SiMe3(NEt2) adsorbed on amorphous SiO2 with 2.1 OSiMe3 and 2.1 OH per nm², coverage 0.69 per nm², intact
functional: r²SCAN+rVV10
remark: one small patch, and a learned potential made the glass; the surface is metastable, as it has a lower form
E$_{def}$(surface): 0.03 eV
E$_{def}$(adsorbate): 0.02 eV
interaction energy (E$_{int}$) of the distorted fragments, adsorbate and surface: -0.71 eV
E$_c$^nl contribution to E$_{ads}$: -0.54 eV